Computed values

Task: estimate the RPBE on r²SCAN geometries result for a struck B lattice atom in BN (hexagonal BN structure, bonded to 3 N, 192-atom cell at 0 K, at r2SCAN+rVV10's lattice, kicked about 3° off [-1010], 3° from pointing at a bonded neighbour, on a line that passes 0.1 Å from the N atom 1.4 Å ahead, one trajectory after a recoil of 39.1 eV) (remark: not checked against measurements).
Answer: trajectory maximum of E$_{pot}$ − E$_{pot}$(perfect crystal) 28.76 eV

Q: What does ωB97M-V//ωB97X-D3(BJ) give for the gas-phase dissociative electron attachment e⁻ + ScH(iPr)2 → Sc(iPr)2 + H⁻ (remark: not checked against measurements)?
A: The thermochemical reaction threshold ΔE(0 K) is 2.57 eV.